HSE06 hybrid DFT gives perovskite GdScO<sub>3</sub> a κ-weighted median phonon MFP (HSE06, BTE, 300 K) of 58.7 nm and a four-phonon scattering rate normalized to the total rate for heat-carrying phonons at 300 K (BTE at the HSE06 level) of 14.4 %.

r2SCAN meta-GGA predicts that trigonal Ni<sub>3</sub>AlO<sub>6</sub> in No. 164 has a formation energy per atom of -1.58 eV per atom.

phonons alone in r²SCAN, at 300 K predicts that rhombohedral HfTiC<sub>2</sub> in No. 166 has a r2SCAN electron mean free path at 300 K of 20.9 nm.

r²SCAN+U gives cubic SrCu<sub>3</sub>O<sub>4</sub> in No. 223 (remark: without scattering by spins) an a-axis lattice thermal conductivity κ<sub>lat</sub> at 300 K (r2SCAN+U, phonon BTE) of 11.28 W/m-K, a κ<sub>lat</sub>,b (300 K, BTE, r²SCAN+U) of 11.28 W/m-K, a r²SCAN+U Boltzmann transport lattice thermal conductivity κ<sub>lat</sub> along [001] at 300 K of 11.28 W/m-K, a largest principal value of the r2SCAN+U BTE lattice thermal conductivity tensor at 300 K of 11.28 W/m-K and an orientation-averaged κ<sub>ph</sub> at 300 K with all elements monoisotopic (Boltzmann transport, r2SCAN with a Hubbard U correction) of 11.43 W/m-K.

r²SCAN+U gives MnSb2O6 in P-31m a phonon mean free path at 50% cumulative lattice thermal conductivity at 300 K (BTE, r2SCAN+U) of 43.9 nm and a four-phonon contribution to the total scattering rate of heat-carrying phonons at 300 K (BTE, r2SCAN+U) of 5.5 %.

Boltzmann equation in r²SCAN, with Na's mass set to 85.5 gives trigonal NaNiIO<sub>6</sub> in No. 149 (temperature: 300, grain: 20, mass of: Na, mass: 85.5) a κ<sub>l</sub>,avg (300 K, BTE, r2SCAN, mass of one element modified) of 8.12 W/m-K, a lattice thermal conductivity along the most conductive direction at 300 K (BTE, r2SCAN, atomic mass of one element changed) of 11.33 W/m-K, a lattice thermal conductivity along the least conductive direction at 300 K (BTE, r2SCAN, one element's atomic mass modified) of 1.71 W/m-K, a ratio of κ<sub>ph</sub> along the most conductive direction to that along the least conductive at 300 K with one element assigned a different mass (Boltzmann transport, r²SCAN meta-GGA) of 6.64, a direction-averaged κ<sub>L</sub> at 300 K without isotope scattering (r2SCAN phonon BTE, modified atomic mass for one element) of 8.23 W/m-K and a mean relative phonon linewidth at 300 K (BTE, r2SCAN, one element's mass changed) of 0.85 %.

r²SCAN with independent particles and HSE06's gap gives SrCaGe in Pnma a polarization anisotropy of the absorption onset of 0.73 eV, an independent-particle electronic dielectric constant of 12.62, a theoretical maximum solar cell efficiency for a film 500 nm thick of 26.7 % and an α(589 nm) of 54.64 per μm.

r2SCAN meta-GGA predicts that rhombohedral Ti<sub>8</sub>O<sub>13</sub> in No. 148 has a largest principal value of the r2SCAN BTE lattice thermal conductivity tensor at 300 K of 2.81 W/m-K and a relative increase in r²SCAN κ<sub>lat</sub> at T = 300 K on removing phonon-isotope scattering of 0.17 %.

r²SCAN+rVV10 gives tetragonal LaRu<sub>2</sub>Ge<sub>2</sub> in No. 139 (wavelength: 633, thickness: 10) a CIE b* of 4, a chroma of 6, a solar-weighted absorptance of a planar surface of 51 %, a luminous transmittance in daylight (10 nm film) of 28 %, a bandwidth of hyperbolic dispersion of 0.00 eV and a polarization contrast in reflectance at 633 nm of 2 points.

r²SCAN, harmonic predicts that rhombohedral LaAuO<sub>2</sub> in No. 166 has a lowest zone-centre optical mode frequency calculated with r2SCAN (negative if imaginary) of 82 cm⁻¹, a highest Γ-point phonon frequency without LO-TO splitting (r2SCAN) of 637 cm⁻¹, a lowest phonon frequency at cell-doubling wave vectors from r2SCAN (negative values denote imaginary modes) of -21 cm⁻¹, a r2SCAN most negative phonon frequency (0 if no imaginary modes) of -21 cm⁻¹ and a maximum phonon frequency (r2SCAN) of 654 cm⁻¹.

HSE06 hybrid DFT gives cubic Ca<sub>4</sub>SiP<sub>4</sub> in No. 218 a computed band gap of 1.91 eV.

Meep, on r²SCAN gives cubic Er<sub>6</sub>Cu<sub>16</sub>Al<sub>7</sub> in No. 225 a wire grid polarizer contrast ratio at 365 nm of 22.2 dB and a wire-grid transmission for the passed polarisation at 365 nm of 65 %.